{"formula": "MgGeSSe", "sg": "R3m", "xc": "GW (G0W0@PBE)", "calculated VBM–CBM gap [eV]": 1.30}
{"formula": "InGaO3", "sg": "R32", "lab value": "InGaO3 (β-Ga2O3 type, C2/m): band gap 3.3 eV (approximate)", "xc": "HSE06@PBE", "calculated VBM–CBM gap [eV]": 2.90}